Crystal & Case & Theory & Remark & Cl 2p3/2 core ionization energy (relative to the vacuum level of the surface with no adsorbate, calibrated using one experimental peak) [eV] \\
\hline
fluorinated monoclinic HfO2(001), with 7.6 bridging F per nm² & Cl atom (bonded to Zr, and to Hf of the surface; one of 2 alike) of intact adsorbed ZrCl4, coverage 0.95 per nm² & r2SCAN ΔSCF on r2SCAN+rVV10 geometries & its lab check passed, but had no case like this; one of several forms of this termination; the surface is metastable, as it has a lower form & 204.68 \\